Calculated properties

Within r2SCAN meta-GGA, Ba16PrAg8Sc7O32 (I4/mmm) is found to have a theoretical density of 5.68 g/cm3 and an E_hull (compound itself excluded from the hull) of 27 meV/atom.
Within r2SCAN meta-GGA, LiInAl4S8 (F-43m, #216) is found to have a theoretical density of 3.07 g/cm3 and a cohesion energy of 4.23 eV/atom.
Within r²SCAN+rVV10, Sn8Te7Se (R3m, #160) is found to have a theoretical density of 6.34 g/cm3, an E_hull (compound itself excluded from the hull) of 10 meV/atom, a cohesion energy of 3.30 eV/atom and a Fermi-level density of states of 0.00 per eV per atom.
Y2GaSi (Amm2, #38) was studied in r2SCAN meta-GGA, where its theoretical density equals 5.02 g/cm3, its E_hull (compound itself excluded from the hull) equals -19 meV/atom, its cohesion energy equals 4.80 eV/atom and its Fermi-level density of states equals 0.33 per eV per atom.
Within r2SCAN meta-GGA, FeIn2 (P4/mmm) is found to have a theoretical density of 7.61 g/cm3, a cohesion energy of 3.09 eV/atom and a Fermi-level density of states of 0.25 per eV per atom.
Within r2SCAN meta-GGA, Cu2As (P4/nmm, #129) is found to have a theoretical density of 8.00 g/cm3, an E_hull (compound itself excluded from the hull) of 16 meV/atom, a cohesion energy of 3.54 eV/atom and a Fermi-level density of states of 0.32 per eV per atom.
Ti15MnSi16 (Cm) was studied in r2SCAN meta-GGA, where its theoretical density equals 4.32 g/cm3, its E_hull (compound itself excluded from the hull) equals 26 meV/atom, its cohesion energy equals 5.37 eV/atom and its Fermi-level density of states equals 0.30 per eV per atom.
Within r2SCAN meta-GGA, Ni3RhSi4 (Pm, #6) is found to have a theoretical density of 6.52 g/cm3, an E_hull (compound itself excluded from the hull) of 4 meV/atom, a cohesion energy of 5.32 eV/atom and a Fermi-level density of states of 0.24 per eV per atom.
Within r2SCAN meta-GGA, Pt3V(SO4)4 (P-1, #2) is found to have a theoretical density of 4.86 g/cm3, an E_hull (compound itself excluded from the hull) of 132 meV/atom and a cohesion energy of 4.38 eV/atom.
Sr5Mn5O13 (P4/m, #83) was studied in r2SCAN meta-GGA, where its theoretical density equals 5.45 g/cm3, its E_hull (compound itself excluded from the hull) equals 4 meV/atom and its cohesion energy equals 5.33 eV/atom.
Tm2SnTe (I41/amd, #141) was studied in r²SCAN+rVV10, where its theoretical density equals 8.56 g/cm3, its E_hull (compound itself excluded from the hull) equals -8 meV/atom and its Fermi-level density of states equals 0.14 per eV per atom.
CaAl2Si2 (I4/mmm) was studied in r2SCAN meta-GGA, where its theoretical density equals 2.64 g/cm3, its E_hull (compound itself excluded from the hull) equals 117 meV/atom, its cohesion energy equals 3.97 eV/atom and its Fermi-level density of states equals 0.28 per eV per atom.
Ti3Ge (Cmcm, #63) (nonmagnetic calculation) was studied in r²SCAN+rVV10, where its theoretical density equals 5.46 g/cm3, its cohesion energy equals 5.17 eV/atom and its Fermi-level density of states equals 0.694 per eV per atom.
V2Mo2C3 (C2/m) was studied in r2SCAN meta-GGA, where its theoretical density equals 7.40 g/cm3, its E_hull (compound itself excluded from the hull) equals 63 meV/atom, its cohesion energy equals 6.56 eV/atom and its Fermi-level density of states equals 0.50 per eV per atom.
Within r2SCAN meta-GGA, MgPt2Ga2 (Pmmn, #59) is found to have a theoretical density of 11.01 g/cm3, an E_hull (compound itself excluded from the hull) of 22 meV/atom, a cohesion energy of 4.47 eV/atom and a Fermi-level density of states of 0.32 per eV per atom.
Within r2SCAN meta-GGA, Pd5Ge (C2/m, #12) is found to have a theoretical density of 11.18 g/cm3, an E_hull (compound itself excluded from the hull) of -14 meV/atom, a cohesion energy of 4.37 eV/atom and a Fermi-level density of states of 0.48 per eV per atom.